Simulation summary

With MS-B86bl, we obtain for ZrTiSn (P-62m) a volume of 20.8 Å³ per atom.

Calculations on a neutral Mg vacancy defect (11-fold site) in Mg4In2N (I4_1/amd) (vs. pure elements, 28 atoms/cell) with DFT (PBEsol) yield a defect formation energy of 1.32 eV.